First-principles data

Crystal & Symmetry & System & Functional & Remark & Result \\
\hline
monolayer MoS2, after adsorbing 11.5 H per nm² & - & reaction H(g) → H(surface), 1.40 nm² cell & r2SCAN+rVV10 & not checked against measurements; a rebuilt layer, which a real surface needn't reach & mean reaction energy (from zero up to this coverage) -1.48 eV \\
surface step cyclo[CCH$_{2}$CH$_{2}$CHCHCHCH$_{2}$CH]* → cyclo[CCH$_{2}$CHCHCHCHCH$_{2}$CH]* + H* on the Al-terminated θ-CuAl$_{2}$(001) surface & - & - & optB88-vdW//rev-vdW-DF2 & the same calculation in rev-vdW-DF2 missed its lab check & activation barrier from the adsorbed reactant 1.26 eV \\
amorphous In-Ga-Zn oxide (In:Ga:Zn = 1:1:4) & - & Zn atom (with a share of the trapped electrons; neighbours O at 1.97, 2.02 and 2.14 Å; nearest metal Zn at 2.55 Å; 1.67 Å from the defect) at an O vacancy (charge 0; the missing O was bonded to 4 Zn; nearest metals Zn at 1.7 Å, Zn at 1.9 Å, Zn at 1.9 Å, Zn at 3.0 Å and In at 3.4 Å) & HSE06 on r2SCAN geometries & such values missed their lab check; a learned potential made the glass & quadrupole coupling C_Q of ⁶⁷Zn 23.5 MHz; field-gradient asymmetry η 0.50 \\
amorphous oxide with a metal composition of In:Ga:Zn = 1:2:1 & - & Ga atom (bonded to 5 O; 3.74 Å from the defect) at an O vacancy holding one H (charge +1; as H on metal; the missing O was bonded to 1 In, 2 Ga and 1 Zn; nearest metals Ga at 1.8 Å, In at 2.0 Å, Ga at 2.5 Å, Zn at 2.6 Å and Ga at 3.7 Å) & HSE06 on r2SCAN geometries & such values missed their lab check; a learned potential made the glass & quadrupole coupling C_Q of ⁷¹Ga -13.9 MHz \\
gas-phase reaction cyclo[C(CH2CH3)(SiI3)CHCHCHCH] → cyclo[C(CH2CH3)(SiI2)CHCHCHCH] + I & - & - & a collision-limit estimate on ωB97M(2)//PBE0-D3(BJ) with Lindemann falloff & not checked against measurements & log10 of an upper bound on the rate constant in s⁻¹ (300 °C, in 100 Pa of N2) -9.6 \\
gas-phase dissociation GeF4(thf)⁻ (in loosely held pieces) → GeF4⁻ + THF & - & thf: tetrahydrofuran & ωB97M-V//ωB97X-D3(BJ) & not checked against measurements & dissociation energy at 0 K 0.37 eV \\
amorphous oxide with a metal composition of In:Ga:Zn = 1:1:2 & - & In atom (bonded to 5 O; 2.89 Å from the defect) at interstitial H (charge -1; as H on metal; nearest metals In at 1.8 Å, In at 2.0 Å, In at 2.9 Å, Zn at 3.0 Å and Zn at 3.0 Å) & r²SCAN & not checked against measurements; a learned potential made the glass; usually not the lowest form at this charge; includes a lasting rearrangement of the glass; without the cell's charged background, about 0.2 eV higher per unit of positive charge; with the core hole its sign may differ & initial-state In 1s binding-energy shift (relative to its element's mean in the defect-free film) -0.15 eV; initial-state In 1s binding-energy shift (relative to the same atom without the defect) -0.02 eV \\
α-quartz SiO$_{2}$ & No. 154 & $\mathrm{H_{i}}$–$\mathrm{Hf_{Si}}$, net spin 0 μB at charge +1 and 1 μB at charge 0 & r²SCAN & one charge is never the lowest (negative U); such values missed their lab check & emission width at 0 K (hole capture at charge 0) 0.69 eV \\
glassy In$_{2}$O$_{3}$ & - & In atom (bonded to 6 O; 2.79 Å from the defect) at interstitial H (charge -1; as a hydroxyl; nearest metals In at 2.6 Å, In at 2.7 Å, In at 2.8 Å, In at 2.9 Å and In at 2.9 Å) & r²SCAN & not checked against measurements; a learned potential made the glass; it may ionize in a larger cell; metals trap two of the electrons, and in HSE06 such forms are almost never as stable as charge +1; includes a lasting rearrangement of the glass; without the cell's charged background, about 0.2 eV higher per unit of positive charge; with the core hole its sign may differ & initial-state In 1s binding-energy shift (relative to its element's mean in the defect-free film) 0.16 eV; initial-state In 1s binding-energy shift (relative to the same atom without the defect) 0.14 eV \\
GaN in the B4 (wurtzite) structure & - & stress-free, uniform polarization reversal through the layered hexagonal structure & RPA@r2SCAN on r2SCAN+rVV10 geometries & not checked against measurements & switching barrier 488.3 meV per formula unit \\
(C2H5)C5H5(a) → (C2H5)C5H4(a) + H(a) on nickel (111) & - & EtCpH: 1-ethylcyclopentadiene & optB88-vdW//rev-vdW-DF2 & the same calculation in rev-vdW-DF2 missed its lab check & activation barrier from the adsorbed reactant 0.38 eV; energy of the transition state relative to the gas-phase reactant -1.35 eV \\
low-density amorphous InGaZnO$_{4}$ (5.24 g/cm³) & - & Ga atom (neighbours O at 1.84, 1.88 and 1.91 Å; nearest metal Zn at 2.68 Å; 1.57 Å from the defect) with the most spin in its sphere at an O vacancy (charge +1; the missing O was bonded to 1 In, 1 Ga and 1 Zn; nearest metals Ga at 1.6 Å, Zn at 2.4 Å, In at 3.3 Å, Zn at 3.3 Å and Zn at 3.4 Å) & r²SCAN & not checked against measurements; a learned potential made the glass; this method's Ga and In couplings were 30 to 70% too small in two measured radicals; the isotropic part lacks core polarization; this form is never the stable one in HSE06 & isotropic ⁶⁹Ga hyperfine coupling 2501 MHz; principal ⁶⁹Ga hyperfine value (smallest in size) 2427 MHz; principal ⁶⁹Ga hyperfine value (middle in size) 2432 MHz; principal ⁶⁹Ga hyperfine value (largest in size) 2645 MHz \\
amorphous oxide with a metal composition of In:Ga:Zn = 1:4:1 & - & O atom (neighbours Ga at 1.81 Å (which has 4 O), Ga at 1.84 Å (4 O), Ga at 2.01 Å (5 O); 2.26 Å from the defect) at an O vacancy holding one H (charge +1; as H on metal; the missing O was bonded to 3 Ga; nearest metals Ga at 1.8 Å, Ga at 2.0 Å, Ga at 2.1 Å, Ga at 2.8 Å and Ga at 3.4 Å) & LAK ΔSCF on r2SCAN geometries & not checked against measurements; a learned potential made the glass; without the cell's charged background, about 0.2 eV higher per unit of positive charge & core-level O 1s binding-energy shift (relative to its element's mean in the defect-free film) 0.52 eV \\
anti-NiAs-type MoH & - & - & RPBE//rev-vdW-DF2 & not checked against measurements & harmonic enthalpy of formation at 298 K (from solid Mo and H2 gas at 1 bar) 0.057 eV/atom \\
CH$_{3}$C(CH$_{2}$)C(CH$_{3}$)CH$_{3}$ adsorbed on the Al-terminated RuAl(100) surface & - & - & RPBE//rev-vdW-DF2 & the same calculation in rev-vdW-DF2 missed its lab check & formation energy (against CH4(g) and H2(g)) 5.54 eV \\
OH-terminated amorphous Ta$_{2}$O$_{5}$ (4.7 OH nm⁻²) & - & reaction O-H* + MoCl5 → O-MoCl4* + HCl at a full inhibitor layer of ethanol (bound by EtOH + OH* → C2H5O* + H2O; 4.7 per nm²), less one molecule per cell,, 1.27 nm² cell, gas at 10 Pa & transition-state theory on HSE06-D3(BJ)//r2SCAN+rVV10 & not checked against measurements; a surface atom is drawn up, over an unknown barrier; from a constrained structure, not a true saddle; one patch of a glass that a learned potential made; the slab has a lower form; the top may be a constrained point on the way into the layer; with estimated vibrations & log10 of the net rate per site in s⁻¹, ignoring competing reactions (250 °C) 1.6; log10 of the net rate per site in s⁻¹, ignoring competing reactions (400 °C) 1.3; log10 of the net rate per site in s⁻¹, ignoring competing reactions (550 °C) 1.1 \\
atomic P adsorbed on Si-terminated CoSi2(111) & - & - & rev-vdW-DF2 & - & net Bader charge on the adsorbate -0.64 e; work function change on adsorption (one adsorbate per 1.12 nm²) 0.02 eV; highest harmonic wavenumber of the adsorbate 298 cm-1 \\
Si(100)-(2×1) with two H atoms per dimer, one at each end & - & O atom (bonded to 2 Si of the surface; accepting an H bond from O) of reacted H2O2 (split into O (on Si) and H2O (with no bond to the surface)), coverage 0.85 per nm² & r2SCAN ΔSCF on r2SCAN+rVV10 geometries & other products may be lower & core-level O 1s binding energy (from the vacuum level of the adsorbate-free surface, calibrated to one measured line) 536.19 eV \\
Mo & Im-3m & free-standing 3 nm thick (100) film, 19 atomic layers, 300 K, current along [001] & r²SCAN & not checked against measurements & ballistic conductance per width (Fermi level shifted by -0.2 eV) 32.8 G₀/nm; ballistic conductance per width (Fermi level shifted by -0.1 eV) 29.1 G₀/nm; ballistic conductance per width (Fermi level shifted by +0.1 eV) 31.7 G₀/nm; ballistic conductance per width (Fermi level shifted by +0.2 eV) 35.3 G₀/nm \\
isolated Sb atom on a suspended pristine 1H-WS$_{2}$ monolayer & - & - & HSE06+rVV10 on r2SCAN+rVV10 geometries & the same calculation in r2SCAN+rVV10 missed its lab check & binding energy (at its deepest site, against the free atom, positive if bound) 0.28 eV; energy relative to the free atom (at the transition state for passing through) 7.30 eV \\
two-atom system of uncharged Cd and Xe in free space & - & lowest electronic state found, relative to the separate atoms & scalar-relativistic ωB97M-V & not checked against measurements & interaction energy (3.75 Å apart) 0.014 eV \\
Si dangling bond back-bonded to two Si and one O near the HfO$_{2}$/Si(001) interface & - & 0.6 Å into the Si from interface 2, the lower (001) face of Si against HfO2, total charge 0, reaction: Si-H → H in one of that atom's back bonds & r2SCAN + harmonic transition-state theory & one path at one site in one model; only H's modes are counted; no tunnelling; the same calculation in HSE06 missed its lab check & kinetic isotope effect on the forward rate, hydrogen over deuterium (at 125 °C) 1.9; kinetic isotope effect on the forward rate, hydrogen over deuterium (at 400 °C) 1.6 \\
gas-phase reaction InCl2(NC4H8) → InCl2 + NC4H8 & - & NC4H8: pyrrolidino & a collision-limit estimate on ωB97M-V//PBE0-D3(BJ) & not checked against measurements & log10 of an upper bound on the high-pressure rate constant in s⁻¹ (200 °C) -5.5; log10 of an upper bound on the high-pressure rate constant in s⁻¹ (300 °C) -1.1; log10 of an upper bound on the high-pressure rate constant in s⁻¹ (400 °C) 2.0 \\
Au & No. 225 & in shear on (001) along [100], other stresses relaxed & r²SCAN & - & strain energy (at 1.4% shear strain) 0.2 meV/atom; strain energy (at 3.5% shear strain) 1.6 meV/atom; strain energy (at 4.4% shear strain) 2.3 meV/atom; strain energy (at 5.2% shear strain) 3.2 meV/atom; strain energy (at 5.9% shear strain) 3.9 meV/atom; strain energy (at 6.5% shear strain) 4.4 meV/atom \\
antipolar Pbca-ZrO$_{2}$ with 3.12% of the host cations replaced by calcium and 1.56% of the oxygen sites left vacant to compensate & - & clamped to the polar phase's (111) plane at +3% biaxial strain, in its own lowest orientation, one quasi-random Zr31CaO63 cell & LDA & not checked against measurements & shortest edge of the pseudocubic cell 5.071 Å; middle edge of the pseudocubic cell 5.103 Å; longest edge of the pseudocubic cell 5.280 Å \\
W(110) with adsorbed WO$_{2}$Br & - & - & RPBE//rev-vdW-DF2 & the same calculation in rev-vdW-DF2 missed its lab check & adsorption energy (negative if bound) -3.95 eV; formation energy (against W(s), HBr(g), H2O(g) and H2(g)) -2.66 eV \\
COOH* dissociation to COH* + O* at the (0001) surface of ruthenium & - & - & rev-vdW-DF2 & not checked against measurements & reaction energy (each species adsorbed separately) -0.80 eV \\
product complex of the gas-phase ligand exchange TiI4 + Al(N(CH3)2)3 → Ti(N(CH3)2)I3 + Al(N(CH3)2)2I & - & singlet & r2SCAN-D4//ωB97X-D3(BJ) & not checked against measurements & enthalpy at 298 K relative to the separated reactants -141.7 kJ/mol \\
gas-phase reaction HF + cyclo[OSiH2OSiH2] → HOSiH2OSiH2F & - & second reactant: a molecular model of a siloxane ring of two Si; surface modeled: silica & CCSD(T)//ωB97X-D3(BJ) & not checked against measurements & activation enthalpy at 298 K (from separated reactants, singlet path) 33.9 kJ/mol \\
unsupported (010) nanosheet comprising 6 cationic layers of m-ZrO$_{2}$ (P21/c) & - & with 1 × (3 O replaced by 2 N) on each face per 27 Å² cell & HSE06 on r2SCAN+rVV10 geometries & not checked against measurements & surface energy (mean of both faces, relative to the crystal and free NH3 and H2O at 0 K) 4.62 J/m²; energy relative to the bulk monoclinic (P21/c) phase and free NH3 and H2O at 0 K 1289.0 meV per cation; energy change from the bare film (per 3 O replaced by 2 N, taking up NH3 and giving off H2O, negative if favorable) 5.566 eV; magnitude of the difference between its faces' vacuum levels 0.00 eV; change in ionisation energy from the bare film (from the bulk band edge, mean of both faces) 0.01 eV \\
4H-SiC & - & $\mathrm{Co_{Si}}$ center, 4H polytype, hexagonal (h) Si site, charge -2, 3 unpaired electrons, no free-carrier scattering, 1e20 defects/cm³, averaged over directions & HSE06 (partly with r2SCAN force constants) + T-matrix and Boltzmann transport & the same calculation in r2SCAN missed its lab check on dopants that give free carriers; the defect's scattering is probably a little low; leaves out scattering by the defect's spin or reorientation; from a small supercell, whose images affect the defect strongly & lattice thermal conductivity at 300 K (free paths limited by boundaries to 20 nm) 25.4 W/(m K); lattice thermal conductivity at 300 K (free paths limited by boundaries to 100 nm) 54.4 W/(m K); lattice thermal conductivity at 300 K (free paths limited by boundaries to 1000 nm) 102 W/(m K) \\
a CuInP2S6-type monolayer of CuInP2S6 & - & at -2% biaxial strain, in a form with no polar shift, on the polar form's lattice & GGA-PBEsol & not checked against measurements & energy relative to the polar form 163.53 meV per 10-atom cell \\